When tetragonal Ir₅Ti₄Sc (P4/mmm) is calculated with HSE, the near-Fermi-level density of states (DOS, window half-width ≈ 0.2 eV) is 0.503 states/eV per atom.
We ran HSE on orthorhombic SnAu (Pnma) and found that its near-Fermi-level density of states (DOS, window half-width ≈ 0.2 eV) is 0.382 states/eV per atom.
When tetragonal IrY₂Si₂ (P4/mbm) is calculated with optB88-vdW, the near-Fermi-level density of states (DOS, window half-width ≈ 0.2 eV) is 0.499 states/eV per atom.
We ran GGA-PBEsol on the orthorhombic MoTi(100) surface (Pmmn) (t_film = 11.1 Å) and found that its near-Fermi-level density of states (DOS, window half-width ≈ 0.2 eV) is 1.351 states/eV per atom.
When the tetragonal Nb₃Ta₂Zr(110) surface (P4/mmm) (t_film = 4.7 Å) is calculated with AM05 (remark: doubtful), the near-Fermi-level density of states (DOS, window half-width ≈ 0.2 eV) is 1.365 states/eV per atom.
When orthorhombic AlAgZr (Cmcm) is calculated with GGA-PBEsol, the near-Fermi-level density of states (DOS, window half-width ≈ 0.2 eV) is 0.441 states/eV per atom, the isotropic shear modulus μ (Hill approximation) is 51.38 GPa, the VRH Young's modulus is 134.3 GPa, the Poisson's ratio from the Hill-averaged bulk and shear moduli is 0.307, the longitudinal sound velocity vl (polycrystalline) is 5.144 km/s and the polycrystalline shear wave velocity is 2.716 km/s.
When the orthorhombic Zn₆Ni₅Ir(010) surface (Cmmm) (t_film = 6.1 Å) is calculated with LDA, the near-Fermi-level density of states (DOS, window half-width ≈ 0.2 eV) is 0.530 states/eV per atom.
We ran r²SCAN on a (101̄0) surface slab of ordered Ba₀.₅Sr₀.₅ (≈11 Å thick, Ba → Ca substitution at the outermost Ba sites) and found that its near-Fermi-level density of states (DOS, window half-width ≈ 0.2 eV) is 1.361 states/eV per atom.
We ran r²SCAN on the cubic In₂Ni₆C(111) surface (Fm3̄m) (t_film = 17.3 Å) and found that its near-Fermi-level density of states (DOS, window half-width ≈ 0.2 eV) is 0.588 states/eV per atom.
When the (11-20) surface of V3Ru4Zn (R-3m) (4.2 Å film) is calculated with HSE, the near-Fermi-level density of states (DOS, window half-width ≈ 0.2 eV) is 0.634 states/eV per atom.
When the tetragonal RhIr₂Fe(100) surface (I4/mmm) (t_film = 7.6 Å) is calculated with r²SCAN+rVV10, the near-Fermi-level density of states (DOS, window half-width ≈ 0.2 eV) is 0.948 states/eV per atom, the near-EF spin polarization is -9.89 % and the largest atomic spin magnetic moment is 3.370 μ_B.
When the (110) surface of MgPtAgGa (F-43m) (8.9 Å film) is calculated with r²SCAN, the near-Fermi-level density of states (DOS, window half-width ≈ 0.2 eV) is 0.345 states/eV per atom.
We ran r²SCAN on the rhombohedral Au₃BaSi(112̄0) surface (R3m) (t_film = 6.8 Å) (remark: doubtful: the cells may differ in a second way, such as a distortion that only some of them made, so their differences needn't come from the stated change) and found that its near-Fermi-level density of states (DOS, window half-width ≈ 0.2 eV) is 0.650 states/eV per atom.
We ran SG4 on a (010) film of MgPdF4 (about 13 Å thick ({110} on the underlying tetragonal axes)) and found that its near-Fermi-level density of states (DOS, window half-width ≈ 0.2 eV) is 0.717 states/eV per atom.
We ran HSE on the (0001) surface of Ru4Rh3 (P63/m) (8.5 Å film) and found that its near-Fermi-level density of states (DOS, window half-width ≈ 0.2 eV) is 0.862 states/eV per atom.
When the hexagonal GaScMg(101̄0) surface (P6̄2m) (t_film = 18.1 Å) is calculated with GGA-PBEsol, the near-Fermi-level density of states (DOS, window half-width ≈ 0.2 eV) is 0.564 states/eV per atom.
We ran r²SCAN on a (101̄1) surface slab of Pt₄Co (~7 Å slab cut parallel to {733} of the cubic parent structure, with Ni occupying the outermost Pt sites) and found that its near-Fermi-level density of states (DOS, window half-width ≈ 0.2 eV) is 1.154 states/eV per atom, its near-EF spin polarization is -31.49 % and its largest atomic spin magnetic moment is 2.143 μ_B.
We ran optPBE-vdW on monoclinic RhNb (P2₁/m) and found that its near-Fermi-level density of states (DOS, window half-width ≈ 0.2 eV) is 0.765 states/eV per atom and its average band velocity magnitude at EF is 4.515 10⁵ m/s.
When the monoclinic Al₂Ni₃Co₂(100) surface (C2/m) (t_film = 7.5 Å) is calculated with r²SCAN, the near-Fermi-level density of states (DOS, window half-width ≈ 0.2 eV) is 0.594 states/eV per atom, the near-EF spin polarization is -41.15 % and the largest atomic spin magnetic moment is 1.916 μ_B.
We ran r²SCAN+D3(BJ)-ATM on the tetragonal Zn₂Rh₂Y(100) surface (P4/mbm) (t_film = 10.8 Å) and found that its near-Fermi-level density of states (DOS, window half-width ≈ 0.2 eV) is 0.450 states/eV per atom.
We ran r²SCAN+SOC on the tetragonal TaGeSb(100) surface (P4/nmm) (t_film = 9.3 Å) and found that its near-Fermi-level density of states (DOS, window half-width ≈ 0.2 eV) is 0.528 states/eV per atom.
When the tetragonal rutile vanadium dioxide(100) surface (t_film = 9.1 Å) is calculated with GGA-PBEsol, the near-Fermi-level density of states (DOS, window half-width ≈ 0.2 eV) is 0.470 states/eV per atom, the near-EF spin polarization is 81.26 % and the largest atomic spin magnetic moment is 0.968 μ_B.
We ran r²SCAN+SOC on the tetragonal Ag₂AuS₂(101) surface (I4/mmm) (t_film = 10.8 Å) and found that its near-Fermi-level density of states (DOS, window half-width ≈ 0.2 eV) is 0.286 states/eV per atom.
We ran GGA-PBEsol on the tetragonal SnIn₃(100) surface (I4/mmm) (t_film = 9.4 Å) (remark: doubtful) and found that its near-Fermi-level density of states (DOS, window half-width ≈ 0.2 eV) is 0.607 states/eV per atom.
We ran GGA-PBEsol on tetragonal Au₄YLa (P4/mmm) and found that its near-Fermi-level density of states (DOS, window half-width ≈ 0.2 eV) is 0.461 states/eV per atom, its isotropic shear modulus μ (Hill approximation) is 30.07 GPa, its VRH Young's modulus is 82.09 GPa, its elastic constant C11 is 117.5 GPa, its elastic constant C12 is 82.84 GPa and its elastic constant C13 is 87.72 GPa.
When a (010) surface slab of AgRhSr₄ (ca. 14 Å thick, in the ordered crystal's own setting, outermost Sr sites occupied by La) is calculated with vdW-DF-C09, the near-Fermi-level density of states (DOS, window half-width ≈ 0.2 eV) is 0.808 states/eV per atom.
When the rhombohedral SnZn₃Ca₄(101̄0) surface (R3̄m) (t_film = 7.5 Å) is calculated with HISS, the near-Fermi-level density of states (DOS, window half-width ≈ 0.2 eV) is 0.550 states/eV per atom.
We ran GGA-PBEsol on the orthorhombic MnZr₂Hf₃(100) surface (Cmmm) (t_film = 7.3 Å) and found that its near-Fermi-level density of states (DOS, window half-width ≈ 0.2 eV) is 1.490 states/eV per atom.
When the monoclinic BiRuAs(001) surface (P2₁/c) (t_film = 9.0 Å) is calculated with HSE, the near-Fermi-level density of states (DOS, window half-width ≈ 0.2 eV) is 0.512 states/eV per atom.
We ran GGA-PBEsol on the rhombohedral palladium(II) selenide(112̄0) surface (R3m) (t_film = 15.9 Å) and found that its near-Fermi-level density of states (DOS, window half-width ≈ 0.2 eV) is 0.405 states/eV per atom.
We ran r²SCAN+SOC on the tetragonal PbCa(110) surface (P4/mmm) (t_film = 15.1 Å) and found that its near-Fermi-level density of states (DOS, window half-width ≈ 0.2 eV) is 0.414 states/eV per atom.
We ran r²SCAN+SOC on the (100) surface of Ag2Cu3 (P4/mmm) (9.8 Å film) and found that its near-Fermi-level density of states (DOS, window half-width ≈ 0.2 eV) is 0.311 states/eV per atom.